First-principles data

Calculations on CaNa₂GeCl₆ (R3, rhombohedral) with HSE06+BSE yield a binding energy E_b of the lowest-energy direct exciton of 0.881 eV, an excitation energy of the lowest-lying bright excitonic state of 4.220 eV and a refractive index at λ = 589 nm from the Bethe–Salpeter equation of 2.009.

Calculations on Zn₃Pt₅ (R3̄m, rhombohedral) with DFT (PBEsol) yield a bulk elastic modulus of 225 GPa.

Calculations on In₂YCsCl₆ (R3, rhombohedral) with HISS yield a mean atomic volume of 36.9 Å³ per atom.

With r2SCANh, we obtain for Sn₂BaS₃ (I4/mmm, tetragonal) a calculated smallest direct gap of 0.953 eV and an optical transition energy (median) of 3.338 eV.